First-principles data

| crystal | space group | system | functional | remark | result |
|---|---|---|---|---|---|
| aqueous [Zn(C$_{2}$O$_{4}$)$_{2}$(H$_{2}$O)]²⁻ ion | - | trigonal bipyramidal, singlet, ligand bound by 4 carboxyl O; ligand, in any protonation state: oxalate | B3LYP-D4/C-PCM with 12 explicit outer waters | - | mean zinc–carboxyl oxygen bond length 2.061 Å; average Zn–O$_{w}$ bond distance 2.018 Å; number of solute–outer water hydrogen bonds with the solute as donor 2; number of solute–outer water hydrogen bonds with the solute as acceptor 9 |
| one In atom on free-standing monolayer h-BN with a four-atom hole (one N and its three neighbours) whose 6 rim atoms are replaced by O | - | - | r2SCAN+rVV10 | this method missed its lab check | adsorption energy at the most stable site, relative to the isolated atom (positive = bound) 0.47 eV; energy at the penetration transition state, referenced to the free atom 0.38 eV; energy relative to bulk In at its deepest site 2.17 eV; energy relative to bulk In at the transition state for passing through 3.03 eV; ΔE at the most stable site, relative to an adatom on the defect-free sheet -0.15 eV; E$_{TS}$ for penetration vs. adatom on the pristine sheet 0.70 eV |
| Ir | Fm$\bar{3}$m | stretched along [111] with all other stress components relaxed to a constant 8 GPa hydrostatic pressure, stress and strain in excess of their hydrostatic values | r²SCAN | past the first instability in r2SCAN | enthalpy change ΔH at a tensile strain of 10% 241.0 meV/atom; enthalpy change ΔH at a tensile strain of 12.5% 349.2 meV/atom; enthalpy change ΔH at a tensile strain of 15% 463.4 meV/atom; enthalpy change ΔH at a tensile strain of 17.5% 580.1 meV/atom; enthalpy change ΔH at a tensile strain of 20% 696.8 meV/atom; enthalpy change ΔH at a tensile strain of 22.5% 811.5 meV/atom |
| adsorbate-free Mo (110) facet | - | surface Mo atom (bonded to 10 Mo, and to Br of the adsorbate; level with the adsorbate-free surface's top heavy atom; one of 6 alike) beside reacted Br2 (split into 2 × Br (on Mo)), at a coverage of 0.89/nm² | r2SCAN ΔSCF on r2SCAN+rVV10 geometries | other products may be lower | E$_{B}$(Mo 3d5/2) (E$_{F}$ = 0, calibrated to one experimental line) 227.72 eV; Mo 3d5/2 CLS relative to the substrate component -0.17 eV; Mo 3d5/2 CLS in the initial-state approximation, relative to the substrate peak -0.02 eV; relaxation contribution to the Mo 3d5/2 chemical shift with respect to the substrate peak -0.15 eV |